Calculated properties

Ta2WMoO11 in R3m, sheet, 2 layers by DFT-HSE06 (remark: doubtful) -> reciprocal of the direction-averaged inverse hole effective mass 1.468 m_0
Pb4SSeTe2 in Cm by DFT-PBEsol (remark: doubtful) -> reciprocal of the direction-averaged inverse hole effective mass 0.118 m_0
Rb<sub>2</sub>TeCl<sub>2</sub>Br<sub>4</sub> in I4/m by DFT (LDA) -> reciprocal of the direction-averaged inverse hole effective mass 1.409 m_0
CaLi<sub>2</sub>Br<sub>4</sub> in C2/m by DFT-PBEsol -> reciprocal of the direction-averaged inverse hole effective mass 1.028 m_0, VRH shear modulus G 4.41 GPa, Young's modulus (Voigt–Reuss–Hill average) 11.21 GPa, Voigt-Reuss-Hill Poisson ratio ν<sub>VRH</sub> 0.272
NaCN<sub>4</sub>H<sub>3</sub>O in Pmma, 2D sheet, 1-layer slab by HSE06+D3 (remark: doubtful) -> reciprocal of the direction-averaged inverse hole effective mass 1.931 m_0
MnCa<sub>2</sub>Br<sub>6</sub> in C2/m, 2D sheet, 2-layer slab by SCAN (remark: doubtful) -> reciprocal of the direction-averaged inverse hole effective mass 1.050 m_0
Zn<sub>4</sub>MgSe<sub>4</sub>Te in Cm by DFT-r2SCAN (remark: doubtful) -> reciprocal of the direction-averaged inverse hole effective mass 0.345 m_0
Rh<sub>4</sub>Ti<sub>4</sub>As<sub>3</sub>P in P-43m by DFT-r2SCAN -> reciprocal of the direction-averaged inverse hole effective mass 0.546 m_0, VRH shear modulus G 62.49 GPa, Young's modulus (Voigt–Reuss–Hill average) 167.4 GPa, mixing energy relative to TiRhAs and TiRhP in the F-43m structure 3.399 meV/atom, Voigt-Reuss-Hill Poisson ratio ν<sub>VRH</sub> 0.340, aggregate compressional wave velocity V<sub>P</sub> 5.977 km s⁻¹